When ZrCl4 adsorbed on fluorinated α-Al2O3(0001), with 15.3 bridging F per nm² (coverage 0.73 per nm², intact) is calculated with RPA+rSE@PBEsol//r2SCAN+rVV10 (remark: not checked against measurements), the adsorption energy (negative if bound) is -0.31 eV.
When N on O's site in Si2N2O (Cmc21) (charge 0, spin 1/2, about Cs symmetry, nucleus: Si with 1 O at 1.62 Å and 3 N at 1.72 Å, 4.17 Å from the atom with the most spin, mean of 2 alike) is calculated with r2SCAN on HSE06 geometries (remark: the isotropic part lacks core polarization), the isotropic ²⁹Si hyperfine coupling a is -4.62 MHz and the axial ²⁹Si hyperfine coupling b (A∥ = a + 2b) is -0.68 MHz.
When Ga substitutional at the W site of freestanding single-layer 2H-WS2 is calculated with r2SCAN+rVV10 (remark: not checked against measurements), the formation energy when neutral (from solid Ga and bcc W) is 4.61 eV.
When the reaction MoO2Cl2 → MoOCl2* + O* at a full inhibitor layer of pyridine (bound by pyridine → C5H4N* + H*; 3.8 per nm²) on clean C54-TiSi2(001) (surface cell area 1.57 nm²) is calculated with r2SCAN+rVV10 (remark: not checked against measurements; a lower path may exist; the slab has a lower form; the top may be a constrained point on the way into the layer), the transition-state energy (relative to the separated reactants) is -1.14 eV and the shift of the transition-state energy by the inhibitor (inhibited less uninhibited surface, each at its best site) is 4.19 eV.
When the etch step (*N)SiF3 + HCl(g) + H2O(g) → *NH + H2O(g) + SiClF3(g) (HCl breaking the last Si-N back bond, with H2O as the proton's relay; once the site has reacted with 2 HF; the site also has a dative bond) on (0001) surface of β-Si3N4 with 6.0 NH2 nm⁻² and 6.0 NH nm⁻² (1.50 nm² supercell) is calculated with r2SCAN+rVV10 (remark: other bonds change too; the reference surface relaxed to a lower form; the saddle covers only a later part of the step), the Si-Cl distance at the transition state (a bond that the reaction forms) is 4.32 Å, the O-H distance at the transition state (a bond that the reaction forms) is 1.09 Å, the N-H distance at the transition state (a bond that the reaction forms) is 1.54 Å, the Cl-H distance at the transition state (a bond that the reaction breaks) is 1.72 Å, the O-H distance at the transition state (a bond that the reaction breaks) is 1.10 Å and the Si-N distance at the transition state (a bond that the reaction breaks) is 1.82 Å.
When silicon interstitial migration in 2H-AlN (path: the lowest for long-range travel within one plane, charge 0) is calculated with GGA-PBEsol (remark: a rival form or path lies close; not checked against measurements), the migration volume (positive if pressure raises the barrier) is -1.9 Å³, the slope of the migration barrier with tensile biaxial strain in the (001) plane is 93 meV/%, the slope of the migration barrier with tensile strain under uniaxial stress along [100] (minimum over orientations) is -41 meV/% and the slope of the migration barrier with tensile strain under uniaxial stress along [100] (maximum over orientations) is 115 meV/%.
We ran HSE on a tellurium-on-oxygen substitution in m-ZrO2 (O sublattice position coordinated by 3 Zr atoms, mean separation 2.09 Å, total spin magnetization 1 μB (charge state +3), 0 μB (charge state +2), metastable state of the +3 defect) (remark: it has rearranged away from the named sites; one charge is never the lowest (negative U)) and found that its transition level above valence band (+3/+2) is 1.97 eV and its transition level below conduction band (+3/+2) is 3.32 eV.
When Hf0.5Zr0.5O2:Zn (Pca2₁, 9.38% cation-site substitution, 4.69% of O sites vacant for charge balance) (at zero stress, single quasirandom Zr15Hf14Zn3O61 supercell without domain walls, tensor axes: 1 long axis, 3 along P (P = 0 in fluorite)) is calculated with r2SCAN+rVV10 (remark: not checked against measurements; linear only in small strains), the elastic constant C11 is 328 GPa, the elastic constant C22 is 355 GPa, the elastic constant C33 is 352 GPa, the elastic constant C23 is 118 GPa, the elastic constant C13 is 100 GPa and the elastic constant C12 is 132 GPa.
We ran r²SCAN on an O atom (bonded to 2 In and 1 Ga; 3.15 Å from the defect) at interstitial H (charge -1; as H on metal; nearest metals In at 1.9 Å, In at 2.3 Å, Ga at 3.2 Å, In at 3.2 Å and In at 3.3 Å) in amorphous InGaZnO4 with a low mass density of 5.53 g cm⁻³ (remark: not checked against measurements; a learned potential made the glass; usually not the lowest form at this charge; without the cell's charged background, about 0.2 eV higher per unit of positive charge; with the core hole its sign may differ) and found that its initial-state O 1s binding-energy shift (relative to its element's mean in the defect-free film) is -0.50 eV and its initial-state O 1s binding-energy shift (relative to the same atom without the defect) is -0.18 eV.
We ran harmonic transition-state theory on r2SCAN+rVV10//rev-vdW-DF2 on the reaction NiCl2* + SiCl3* → NiCl* + SiCl4* on Ni-terminated δ-Ni2Si(100) (axes b < a < c) (remark: the same calculation in rev-vdW-DF2 missed its lab check on barriers; further bonds break past the saddle) and found that its log10 of the forward rate constant in s⁻¹ (200 °C, per site at unit coverages) is -1.9, its log10 of the forward rate constant in s⁻¹ (300 °C, per site at unit coverages) is 0.7, its log10 of the forward rate constant in s⁻¹ (400 °C, per site at unit coverages) is 2.5 and its log10 of the backward rate constant in s⁻¹ (300 °C, per site at unit coverages) is 9.2.
When an ordered monolayer of the sulfonic acid C12H26O3S (R-SO3H → RSO3* + ½ H2, R = dodecyl) on bare Cu(111) surface (grafting density 4.55 molecules/nm², 1 per simulation cell) is calculated with rev-vdW-DF2 (remark: this kind of calculation missed its lab check), the monolayer thickness (from the uncoated surface's top atom to the molecules', not counting H) is 15.0 Å.
We ran optB88-vdW//rev-vdW-DF2 on the reaction Mo(C6H6)2* + O* → Mo(C6H6)* + cyclo[CH(O)CHCHCHCHCH]* on Mo(110) precovered with 9.1 O per nm² (1.75 nm² cell) (remark: the same calculation in rev-vdW-DF2 missed its lab check on clean surfaces' barriers; the barrier may be far too high, as the path may not begin at the reactant's lowest pose; a lower path, on which other bonds change too, may exist; the clean surface's value is doubtful; DFT didn't follow the whole path; the clean surface's cell may differ in width; it binds differently on the clean surface) and found that its energy of the transition state less that on the clean surface, both relative to the gas is 1.01 eV.
We ran r2SCAN+rVV10//rev-vdW-DF2 on SiH2F2* dissociation to SiHF2* + H* on Si-terminated IrSi(011) (cell axes ordered b < a < c) (remark: the same calculation in rev-vdW-DF2 missed its lab check; the path may rise further; only an estimate, as no saddle converged; further bonds break past the saddle) and found that its activation barrier from the adsorbed reactant is 0.02 eV and its energy of the transition state relative to the gas-phase reactant is -0.32 eV.
We ran r2SCAN+rVV10 on the reaction O-[C3H9Si]* + MoO2Br2 → O-MoOBr2(O[C3H9Si])* at a full inhibitor layer of (dimethylamino)trimethylsilane (bound by SiMe3(NMe2) + H* → SiC3H9* + C2H7N; 2.8 per nm²) on amorphous SiO2 with 4.1 OH per nm² (1.45 nm² cell) (remark: one patch of a glass that a learned potential made; the slab has a lower form) and found that its Bader charge of the reacting Si atom at the transition state is 2.98 e and its Bader charge of the reacting Mo atom at the transition state is 2.42 e.
When gaseous NbCl4⁻ (triplet, anion of: niobium tetrachloride) is calculated with PBE0-D3(BJ)//ωB97X-D3(BJ) (remark: the singlet is spin-contaminated, so the true gap is probably about twice this), the electronic energy of the singlet relative to the triplet is 0.37 eV.
When gaseous Rh(thd)(CO)2 (name: dicarbonyl(2,2,6,6-tetramethyl-3,5-heptanedionato)rhodium) is calculated with ωB97M-V//ωB97X-D3(BJ), the change in the cation's energy on relaxing from the neutral's geometry is -0.33 eV.
When tantalum cluster (n = 5) on a bare monoclinic-phase HfO2(-111) substrate (lowest-energy structure found, unreacted with the surface) is calculated with rev-vdW-DF2 (remark: the same calculation in r2SCAN+rVV10 missed its lab check; rests on an intact structure that is metastable against reacting with the surface), the binding energy per atom against isolated adatoms (positive if bound) is 2.55 eV, the energy to detach one atom as an isolated adatom is 3.66 eV and the energy to split into adsorbed clusters of 3 and 2 atoms is 3.87 eV.
We ran r2SCAN+rVV10 on rutile-type TiO2 with 1 Ba and 2 Ta substituted on the Ti sublattice per 8-formula-unit cell (lowest-energy arrangement identified, zero stress, space group Cm (No. 8), axes of the ideal rutile cell with a ≤ b) (remark: not checked against measurements; the rutile cell is probably only metastable; the rutile cell is partly reconstructed) and found that its lattice constant a is 5.199 Å, its lattice constant b is 5.199 Å, its lattice constant c is 3.085 Å, its volume per formula unit is 40.43 Å³ and its largest deviation of a cell angle from 90° is 13.9 degrees.
We ran r²SCAN on interstitial H next to interstitial H in C (Fd-3m) (charge 0, C3v symmetry, local vibrational mode: the highest of 3, shared by the defect's H and H) and found that its isotope shift of the harmonic wavenumber (D in place of H at both of the defect's H) is -1043.7 cm-1, its harmonic H/D wavenumber ratio (D in place of H at both of the defect's H) is 1.375 and its isotope shift of the harmonic wavenumber (¹³C in place of ¹²C at a C 1.02 Å from the defect's H) is -5.9 cm-1.
We ran r2SCAN ΔSCF on HSE06 geometries on an O atom (bonded to 2 Si at 1.61 to 1.64 Å with an angle of 140°; 3.5 Å from the defect's centre; 0.8 Å into the amorphous SiO2 from the Si/SiO2 interface at the channel's lower face) at a Si dangling bond (backed by three Si) (charge 0; spin moment 1 μB; 0.7 Å into the Si from the Si/SiO2 interface at the channel's lower face) in a stack of film of HfO2 on SiO2-covered Si(001) (remark: atoms' shifts narrowly missed their lab check; one small model of the interface; the mean of any spin-split line) and found that its core-level O 1s binding-energy shift (relative to the mean line inside the amorphous SiO2 on the channel's upper face without the defect) is -0.80 eV.
We ran r2SCAN ΔSCF on an O atom (neighbours Ga at 1.86 Å (which has 4 O), Zn at 1.95 Å (4 O), Zn at 2.00 Å (3 O), Zn at 2.24 Å (4 O); 2.69 Å from the defect) at an O vacancy (charge 0; the missing O was bonded to 4 Zn; nearest metals Zn at 1.6 Å, Zn at 1.7 Å, Zn at 1.8 Å, Zn at 1.9 Å and Zn at 2.7 Å) in amorphous indium gallium zinc oxide with an atomic ratio of In:Ga:Zn = 1:3:6 (remark: not checked against measurements; a learned potential made the glass) and found that its core-level O 1s binding-energy shift (relative to its element's mean in the defect-free film) is -0.12 eV.
When F⁻ production by DEA to gas-phase CH2F with CH2 as the neutral fragment is calculated with B2GP-PLYP-D3(BJ)//ωB97X-D3(BJ) (remark: not checked against measurements), the thermochemical threshold energy at 0 K is 1.73 eV.
We ran r2SCAN+rVV10 on a surface Si atom (bonded to H and 3 Si, and to Al of the adsorbate; 0.4 Å below the adsorbate-free surface's top heavy atom) beside intact adsorbed AlHMe2 on bare Si(100), with buckled dimers (p(2×2)) (coverage 0.85 per nm²) (remark: at best metastable, as a reacted form is lower) and found that its bond length Si-H is 1.61 Å, its shortest bond length Si-Si is 2.37 Å, its longest bond length Si-Si is 2.47 Å and its bond length Si-Al (to the adsorbate) is 2.65 Å.
We ran PBE0-D3(BJ)/SMD//B3LYP-D4 with no outer waters on the aqueous conversion of [TaO(C4H5O4)(OH)2(H2O)2] (distorted octahedral, singlet, ligand bound by 1 carboxyl O, protonated at carboxyl O) to [Ta(C4H4O4)(OH)3(H2O)] (octahedral, singlet, ligand bound by 2 carboxyl O) (balanced by liquid water; ligand, in any protonation state: succinate) (remark: not checked against measurements) and found that its standard Gibbs energy change at 25 °C is 3.6 kJ/mol.